Calculations on Al2HgSe2Te2 (C2) with PBEsol yield a shear modulus (Hill average) of 18.51 GPa, a Young's modulus (Hill average) of 46.86 GPa, a Poisson's ratio (Hill average) of 0.266, a longitudinal speed of sound in a polycrystal of 3.234 km/s and a transverse speed of sound in a polycrystal of 1.825 km/s. With MACE-MPA-0 (machine-learned potential), we obtain for intermetallic Hf2NbIn (P4/mmm) a shear modulus (Hill average) of 45.23 GPa, a Young's modulus (Hill average) of 119.6 GPa, an elastic constant C11 of 140.2 GPa, an elastic constant C12 of 101.6 GPa, an elastic constant C13 of 86.95 GPa and an elastic constant C33 of 177.8 GPa.